First-principles data

Task: estimate the r2SCAN+rVV10 result for GaZn2AgSe4 in I-42m.
Answer: magnetic moment 0.00 μB per atom

Task: estimate the DFT-r2SCAN result for Ca3AsN in Pm-3m.
Answer: magnetic moment 0.00 μB per atom

Q: What does DFT-r2SCAN give for NaCaNiH6 in F-43m?
A: The magnetic moment is 0.00 μB per atom.

Task: estimate the DFT-HSE06 result for GaLiNa2As2 in Cmce.
Answer: magnetic moment 0.00 μB per atom

Task: estimate the DFT-HSE06 result for pyrochlore Hf2La2O7.
Answer: magnetic moment 0.00 μB per atom

Q: What does OFR2 give for SnCrRh2 in I4/mmm?
A: The magnetic moment is 0.00 μB per atom.

Task: estimate the DFT-r2SCAN result for Co8Mn3Si5 in Pm-3m.
Answer: magnetic moment 1.06 μB per atom

Q: What does DFT-r2SCAN give for PdRhLa3 in R3?
A: The magnetic moment is 0.00 μB per atom.

Task: estimate the r2SCAN+rVV10 result for covellite CuS in P6_3/mmc.
Answer: magnetic moment 0.00 μB per atom

Q: What does DFT-r2SCAN give for Ba4KB3N6 in Im-3m?
A: The magnetic moment is 0.00 μB per atom.

Task: estimate the DFT-r2SCAN result for Co7Ge in Pmm2.
Answer: magnetic moment 1.50 μB per atom

Task: estimate the DFT-HSE06 result for B1 CdO.
Answer: magnetic moment 0.00 μB per atom

Task: estimate the DFT-r2SCAN result for BaSr2(PO4)2 in R-3m.
Answer: magnetic moment 0.00 μB per atom

Q: What does r2SCANh give for P2-CoNaO2 in P6_3/mmc?
A: The magnetic moment is 0.00 μB per atom.

Task: estimate the DFT-HSE06 result for Ni4SrO8 in R-3m.
Answer: magnetic moment 0.00 μB per atom

Q: What does DFT-r2SCAN give for PtRu3 in P-6m2?
A: The magnetic moment is 0.00 μB per atom.